MoRh7 (space group Fm-3m), neutral Mo-on-Rh antisite (next to 2 Mo and 10 Rh), 32-atom cell, Rh-rich
functional: GGA-PBEsol
E_f: 0.43 eV

(001)-oriented rocksalt cadmium(II) oxide surface, 7.1 Å film
functional: GGA-PBEsol
density of states within about 0.2 eV of the Fermi energy: 0.162 states/eV per atom

(101)-oriented Al₅Pt₄Rh surface (space group P4/m), 8.5 Å film
functional: LDA
WF: 4.56 eV

Hg₂CdS₃ (space group Cmc2₁)
functional: r²SCAN
θD from elastic constants: 174.8 K

(100)-oriented Al₂Cu₅Si surface (space group I4/mmm), 7.5 Å film
functional: r2SCAN+D4
remark: doubtful: the cells may differ in a second way, such as a distortion that only some of them made, so their differences needn't come from the stated change
surface energy per unit area: 1.57 J/m2

NiCu₆W (space group P4/mmm)
functional: GGA-PBEsol
lattice parameter along the a axis: 3.633 angstrom
lattice constant c: 7.200 angstrom
calculated density: 10.90 g/cc
mean nearest-neighbour distance: 2.524 angstrom
mean bond length at the Cu site for 12-fold coordination: 2.561 angstrom

LaMg₅Ba₄ (space group P4/mmm)
functional: r²SCAN
density of states within about 0.4 eV of the Fermi energy: 0.939 states/eV per atom

(001)-oriented strontium metavanadate surface (space group C2/c), 11.2 Å film
functional: r²SCAN
electron affinity (EA): 3.83 eV

Cu4Al (space group P-3m1), (10-10) surface, 9.1 Å film
functional: GGA-PBEsol
WF: 4.47 eV

Ni₈Co₃Fe (space group P3̄1m), Au_Ni defect (next to 3 Fe and 9 Ni), 1 in 24
functional: r2SCAN+rVV10
substitutional energy: 0.83 eV

MnVNbSe₄ (space group P1), Cl_Se defect (next to 1 Mn, 1 Nb and 2 V), 1 in 16
functional: GGA-PBEsol
lattice parameter along the a axis: 6.789 angstrom
cell length b: 6.927 angstrom
lattice constant c: 7.034 angstrom
mean dopant-site bond length (CN = 4): 2.483 angstrom
volume change per atom: 0.072 %

K₂CsCl₃ (space group Immm)
functional: r²SCAN
remark: doubtful
harmonic average of the effective mass of holes over crystal directions: 1.540 mₑ

(110)-oriented Al₂SiTe surface (space group I4̄2d), 14.7 Å film
functional: HSE06
surface energy per unit area: 0.71 J/m2

(101̄0)-oriented ZrYP₂ surface (space group R3̄m), 11.0 Å film
functional: HSE06
remark: doubtful: it includes the strain energy of another functional's geometry
surface energy per unit area: 1.99 J/m2

GaFeRuMn (space group R3m), neutral V_Ga defect, 32-atom cell
functional: GGA-PBEsol
average outward displacement of the defect's nearest neighbors: -0.099 angstrom
displacement d_max of the most displaced host atom: 0.140 angstrom

Ag₄Sc₃Ge₂ (space group P31m), neutral V_Ag defect (12-fold site), 27-atom cell, from the pure elements
functional: HSE06
remark: doubtful: it includes the strain energy of another functional's geometry
E_f: 0.26 eV

Al₇Au₂Y₃ (space group R3̄m), Li_Au defect, 25% Li
functional: GGA-PBEsol
density of states within about 0.4 eV of the Fermi energy: 0.385 states/eV per atom

Ta₂TiSi₂ (space group P4/mbm)
functional: r2SCAN+SOC
remark: doubtful: it includes the strain energy of another functional's geometry
formation energy: -0.73 eV atom⁻¹

digallium pentatelluride (space group C2/m)
functional: HSE06+D3
average spacing between neighboring layers: 6.757 angstrom

IrCo2Ni (space group P-6m2), (11-20) surface, 6.5 Å film
functional: GGA-PBEsol
surface energy per unit area: 2.89 J/m2

MoRu3Al2 (space group P4/mmm), (110) surface, 8.4 Å film
functional: HSE06
WF: 4.79 eV

zinc orthotitanate (space group Imma)
functional: GGA-PBEsol
calculated maximum gap around the Fermi energy: 1.417 eV
calculated energy gap between occupied and unoccupied states: 1.417 eV
measured: Zn2TiO4 (cubic inverse spinel, Fd-3m): optical gap 3.44 eV (direct Tauc plot, phase assigned within multiphase powder, diffuse reflectance Tauc plot)

VNCl₄ (space group P1̄), neutral Cl_N defect, 36-atom cell, from the pure elements
functional: HSE06+D3(BJ)
remark: doubtful: it includes the strain energy of another functional's geometry
E_f: -1.67 eV

Rb3IrO4 (space group I4/mmm), Cl substituting for O, 25% Cl
functional: GGA-PBEsol
density of states within about 0.4 eV of the Fermi energy: 0.220 states/eV per atom
DOS spin polarization near EF: -17.56 %
total magnetic moment per cell: 1 Bohr magnetons
largest atomic spin magnetic moment: 0.382 Bohr magnetons

Sc2RuZn2 (space group I4/mmm), (110) surface, 6.8 Å film
functional: BEEF-vdW
calculated band-gap energy: 0.00 eV

(112̄0)-oriented Ga₂Cu₄ZrSc surface (space group P6̄m2), 8.3 Å film
functional: BEEF-vdW
remark: doubtful: it includes the strain energy of another functional's geometry
surface energy per unit area: 1.56 J/m2

Mn₄GeS₈, (001) surface slab, about 14 Å thick (on the ordered crystal's own axes)
functional: r²SCAN
calculated band-gap energy: 0.00 eV

Pu2Ni2Sn (space group P4/mbm), Co substituting for Ni, 25% Co
functional: GGA-PBEsol
remark: not the ground state; doubtful
lattice parameter along the a axis: 7.040 angstrom
lattice constant c: 3.755 angstrom
mean dopant-site bond length (CN = 9): 2.753 angstrom
volume change per atom: -0.949 %

Mg2TiO4 (space group Pbam), neutral Mg-on-Ti antisite, 28-atom cell, from the pure elements
functional: GGA-PBEsol
E_f: 6.65 eV

(112̄0)-oriented SnPtMg₂ surface (space group P6₃/mmc), 11.5 Å film
functional: AM05
WF: 3.82 eV

Ag4SiSe4 (space group Cm)
functional: GGA-PBEsol
remark: doubtful: the gap is so narrow that the bands may be inverted
harmonic average of the effective mass of holes over crystal directions: 0.964 mₑ

Al3B3P4As2 (space group Cm), Ga substituting for B (next to 1 As and 3 P), 1 in 6
functional: HSE06
calculated maximum gap around the Fermi energy: 1.134 eV
calculated energy gap between occupied and unoccupied states: 1.134 eV